compound; symmetry; system; functional; calculated band gap [eV]
ScInGaN3; P3m1; (10-10) plane strained biaxially by -2.4%, remaining dimensions unchanged; HSE; 2.95
Pt4AlTlP3I3; P3m1; under uniaxial strain of -3% in the [0001] direction; GGA-PBEsol; 0.00
Na2Cd3Se4; P-43m; -; MS2; 1.34
CuInAl; Amm2; under uniaxial strain of +1.5% in the [100] direction; GGA-PBEsol; 0.00